Computed values

Task: estimate the transition-state theory on optB88-vdW//r2SCAN+rVV10 result for the reaction Hf(NMe2)4 → Hf(NMe2)3* + NMe2* (Hf(NMe2)4 = tetrakis(dimethylamido)hafnium) at a full inhibitor layer of HCOOH (bound by HCOOH → CHO2* + ½ H2; 7.6 per nm²), less one molecule per cell, on bare Ru(0001) slab (1.57 nm² supercell, gas pressure 10 Pa) (remark: not checked against measurements; the inhibitors move aside, over an unknown barrier; with estimated vibrations).
Answer: log10[k(250 °C)/s⁻¹] for the adsorbed precursor state reacting -3.7

Task: estimate the transition-state theory on HSE06-D3(BJ)//r2SCAN+rVV10 result for the reaction N-[C4H8O]* + RuCp2 → N-Ru(C5H5)* + [C4H8O]C5H5* (RuCp2 = bis(cyclopentadienyl)ruthenium) at a full inhibitor layer of butanal (bound by butanal → C4H8O*; 0.9 per nm²) on amorphous Si3N4 with 4.3 NH2 and 4.3 NH per nm² (1.16 nm² cell, gas at 10 Pa) (remark: not checked against measurements; a higher saddle may lie on the way; from a constrained structure, not a true saddle; its edge-sharing tetrahedra may be unusually reactive; one patch of a glass that a learned potential made; the slab has a lower form; with estimated vibrations).
Answer: log10[k(250 °C)/s⁻¹] for the adsorbed precursor state reacting -30.5

Task: estimate the transition-state theory on ωB97M-V//r2SCAN+rVV10 result for the reaction imidazole → N2C3H3* + H* (by N-H scission, opening one of the surface's Si-O bonds) on amorphous SiO2 surface bearing 4.1 OH groups per nm² (1.45 nm² supercell, gas pressure 10 Pa) (remark: r2SCAN+rVV10 missed its lab check on sticking probabilities; one patch of a glass that a learned potential made; the slab has a lower form; with estimated vibrations).
Answer: log10[k(250 °C)/s⁻¹] for the adsorbed precursor state reacting -10.3

Q: What does transition-state theory on optB88-vdW//r2SCAN+rVV10 give for the reaction O-H* + HfCp(NMe2)3 → O-Hf(C5H5)(NMe2)2* + HNMe2 (HfCp(NMe2)3 = (cyclopentadienyl)tris(dimethylamido)hafnium) at a full inhibitor layer of butylphosphonic acid (bound by BuPO3H2 + OH* → PC4H10O3* + H2O; 3.3 per nm²) on amorphous HfO2 surface bearing 6.7 OH groups per nm² (1.19 nm² supercell, gas pressure 10 Pa) (remark: not checked against measurements; from a constrained structure, not a true saddle; one patch of a glass that a learned potential made; with estimated vibrations)?
A: The log10[k(250 °C)/s⁻¹] for the adsorbed precursor state reacting is -37.9.

Task: estimate the transition-state theory on optB88-vdW//r2SCAN+rVV10 result for the reaction HfCp(NMe2)3 → Hf(C5H5)(NMe2)2* + NMe2* (HfCp(NMe2)3 = (cyclopentadienyl)tris(dimethylamido)hafnium) at a full inhibitor layer of butylamine (bound by BuNH2 → C4H10N* + ½ H2; 6.1 per nm²), less one molecule per cell, on bare Cu(111) slab (1.48 nm² supercell, gas pressure 10 Pa) (remark: not checked against measurements; a surface atom is drawn up, over an unknown barrier; from a constrained structure, not a true saddle; its electronic state is in doubt; with estimated vibrations).
Answer: log10[k(250 °C)/s⁻¹] for the adsorbed precursor state reacting -31.6

Task: estimate the transition-state theory on rev-vdW-DF2//r2SCAN+rVV10 result for the reaction Mo(C6H6)2 → Mo(C6H6)* + C6H6* at a full inhibitor layer of acetylacetone (enol) (bound by Hacac → C5H7O2* + ½ H2; 2.7 per nm²) on bare W(110) slab (1.48 nm² supercell, gas pressure 10 Pa) (remark: not checked against measurements; a structure isn't fully relaxed; from a constrained structure, not a true saddle; the inhibitors move aside, over an unknown barrier; with estimated vibrations).
Answer: log10[k(250 °C)/s⁻¹] for the adsorbed precursor state reacting -45.1

Q: What does transition-state theory on HSE06-D3(BJ)//r2SCAN+rVV10 give for the reaction WF6 → WF5* + F* at a full inhibitor layer of acetic acid (bound by AcOH + OH* → C2H3O2* + H2O; 5.4 per nm²) on amorphous Al2O3 surface bearing 7.2 OH groups per nm² (1.11 nm² supercell, gas pressure 10 Pa) (remark: not checked against measurements; from a constrained structure, not a true saddle; one patch of a glass that a learned potential made; the reference layer relaxed to a lower form; the slab has a lower form; with estimated vibrations)?
A: The log10[k(400 °C)/s⁻¹] for the adsorbed precursor state reacting is -1.9.

Q: What does transition-state theory on rev-vdW-DF2//r2SCAN+rVV10 give for the reaction O-H* + Ru(tmm)(CO)3 → O-Ru(CO)3(tmm·H)* (Ru(tmm)(CO)3 = tricarbonyl(trimethylenemethane)ruthenium) at a full inhibitor layer of butanethiol (bound by BuSH + OH* → C4H9S* + H2O; 2.7 per nm²), less one molecule per cell, on amorphous TiO2 with 4.1 OH per nm² (1.46 nm² cell, gas at 10 Pa) (remark: not checked against measurements; one patch of a glass that a learned potential made; with estimated vibrations)?
A: The log10[k(250 °C)/s⁻¹] for the adsorbed precursor state reacting is 4.0.

Q: What does transition-state theory on rev-vdW-DF2//r2SCAN+rVV10 give for the reaction Mo(CO)6 → Mo(CO)5* + CO* at a full inhibitor layer of HCOOH (bound by HCOOH → CHO2* + ½ H2; 7.2 per nm²) on bare Mo(110) slab (1.54 nm² supercell, gas pressure 10 Pa) (remark: not checked against measurements; the inhibitors move aside, over an unknown barrier; with estimated vibrations)?
A: The log10[k(250 °C)/s⁻¹] for the adsorbed precursor state reacting is -21.5.

Q: What does transition-state theory on rev-vdW-DF2//r2SCAN+rVV10 give for the reaction [C2H5O]* + Ru(dmbd)(CO)3 → [C2H5O]Ru(dmbd)(CO)2* + CO (Ru(dmbd)(CO)3 = tricarbonyl(2,3-dimethylbutadiene)ruthenium) at a full inhibitor layer of ethanol (bound by EtOH → C2H5O* + ½ H2; 6.7 per nm²) on bare TiN(100) (1.78 nm² cell, gas at 10 Pa) (remark: not checked against measurements; from a constrained structure, not a true saddle; with estimated vibrations)?
A: The log10[k(250 °C)/s⁻¹] for the adsorbed precursor state reacting is -43.7.